First-principles data

Task: estimate the DFT (r2SCAN) result for Ti2PdCu3 (space group C2/c).
Answer: net spin moment 0.0 μB per atom

Task: estimate the DFT (r2SCAN) result for intermetallic Cr$_{3}$Al (space group No. 71).
Answer: net spin moment 0.0 μB per atom

Task: estimate the DFT (r2SCAN) result for Rb2CdNpO6 (space group Fm-3m).
Answer: net spin moment 0.1 μB per atom

Task: estimate the DFT (r2SCAN) result for intermetallic Y$_{2}$ZnIn$_{2}$ (space group No. 12).
Answer: net spin moment 0.1 μB per atom